HSE06 gives NaAgI₆ in #2 (+1.5% (001) biaxial strain) a lattice constant a of 4.808 Å, a lattice constant b of 7.796 Å, a lattice constant c of 10.24 Å, a density of 3.932 g/cm³, a mean distance to the nearest neighbour of 2.768 Å and a shortest distance from I to its first shell of neighbours of 2.689 Å.

r2SCAN gives Ga₂AlAs₃ in #119 (-2.4% (001) biaxial strain) a lattice constant a of 3.916 Å, a lattice constant c of 17.35 Å, a density of 4.882 g/cm³, a mean distance to the nearest neighbour of 2.433 Å, a shortest distance from Al to its first shell of neighbours of 2.434 Å and a longest distance from Al to its first shell of neighbours of 2.434 Å.

r2SCAN predicts that Y2ScInN in P4/mmm has a lattice constant a of 4.799 Å, a lattice constant c of 4.517 Å, a density of 5.614 g/cm³ and a mean distance to the nearest neighbour of 2.522 Å.

r2SCAN predicts that VTi₂Si₃C₆ in #156 (at a pressure of 8 GPa) has a lattice constant a of 3.127 Å, a lattice constant c of 15.64 Å, a density of 3.799 g/cm³, a mean distance to the nearest neighbour of 1.898 Å, a shortest distance from Si to its first shell of neighbours of 1.862 Å and a longest distance from Si to its first shell of neighbours of 1.897 Å.